Computed values

1. LaSc₂Ga₂ (100) [No. 139], 6.6 Å slab: GGA-PBEsol electronic density of states near the Fermi level (within about 0.2 eV) 1.575 states/eV per atom
2. GeSeTe [C2/m], sheet, 2 layers: r2SCAN+D3(BJ) electronic density of states near the Fermi level (within about 0.2 eV) 0.419 states/eV per atom
3. ScTi2Ru3 [P4/mmm], (101) surface, 11.7 Å film: GGA-PBEsol electronic density of states near the Fermi level (within about 0.2 eV) 0.476 states/eV per atom
4. Mg₂Ag₂In, thin (100)-oriented layer, about 8 Å thick, orientation given in the ordered crystal's axes, with mercury in place of the outermost silver: GGA-PBEsol (remark: doubtful) electronic density of states near the Fermi level (within about 0.2 eV) 0.390 states/eV per atom
5. TaRuCoGa [F-43m], (110) surface, 6.4 Å film: r²SCAN electronic density of states near the Fermi level (within about 0.2 eV) 0.525 states/eV per atom, spin polarization around the Fermi energy -15.06 %, maximum spin magnetic moment on a single atom 1.280 μB
6. ordered Hf₀.₅Zr₁.₅Au (110) [No. 99], 6.9 Å slab: HSE electronic density of states near the Fermi level (within about 0.2 eV) 1.066 states/eV per atom
7. BaNiCu2 [R-3m], (11-20) surface, 4.2 Å film: GGA-PBEsol electronic density of states near the Fermi level (within about 0.2 eV) 0.694 states/eV per atom
8. TaRh₆Pt₅ (010) [No. 65], 5.8 Å slab: LDA electronic density of states near the Fermi level (within about 0.2 eV) 1.524 states/eV per atom
9. Ta5Au [Cmmm], (100) surface, 3.4 Å film: MS-B86bl (remark: doubtful) electronic density of states near the Fermi level (within about 0.2 eV) 1.220 states/eV per atom
10. Cu₂GeSTe₂ [No. 44]: r2SCAN+SOC electronic density of states near the Fermi level (within about 0.2 eV) 0.233 states/eV per atom
11. CaIn₂ (11-20) [No. 194], 9.7 Å slab: vdW-DF electronic density of states near the Fermi level (within about 0.2 eV) 0.680 states/eV per atom
12. BaPt₂GeBi (100) [No. 11], 9.5 Å slab: r²SCAN electronic density of states near the Fermi level (within about 0.2 eV) 0.496 states/eV per atom
13. TiNb (110) [No. 123], 12.1 Å slab: HSE electronic density of states near the Fermi level (within about 0.2 eV) 1.083 states/eV per atom
14. Fe₄Ir (110) [No. 87], 4.6 Å slab: r²SCAN electronic density of states near the Fermi level (within about 0.2 eV) 0.861 states/eV per atom, spin polarization around the Fermi energy -44.22 %, maximum spin magnetic moment on a single atom 3.166 μB
15. Au3Ag2In [P-6m2], (11-20) surface, 5.9 Å film: GGA-PBEsol (remark: doubtful) electronic density of states near the Fermi level (within about 0.2 eV) 0.362 states/eV per atom
16. FrAlGe (100) [No. 129], 10.8 Å slab: HSE (remark: doubtful: the average over energy may be far from the value at the Fermi level itself, and can even change the other way) electronic density of states near the Fermi level (within about 0.2 eV) 0.109 states/eV per atom